tetragonal ZrTaTi₂V₂Ru₂ [P4̄m2] by HSEsol => net moment 0.0 μB per atom
triclinic AgCu₂MnSe₄ [P1] by PBEsol => volume 21 Å³ per atom
tetragonal HfTiAg₁₀ [I4/mmm] by r²SCAN => volume 18 Å³ per atom
Y2SiGe [Amm2] by r²SCAN => volume 22 Å³ per atom
tetragonal MnNi₂In₃ [P4/mmm], at 1.5 GPa by PBEsol => volume 15 Å³ per atom
ZrPt3Se5Te3 [P3m1], +2.25% shear strain between [11-20] and [1-100] by HSE06 => theoretical band gap 0.0 eV
cubic CsMnC₃N₃ [Fm3̄m] by PBEsol => lattice constant a 9.963 Å, density 3.572 g/cm³, mean distance to the nearest neighbour 1.573 Å, shortest distance from N to its first shell of neighbours 1.187 Å, longest distance from N to its first shell of neighbours 1.187 Å
orthorhombic Pt₅Si₃ [Pbam] by HSE03 => theoretical band gap 0.0 eV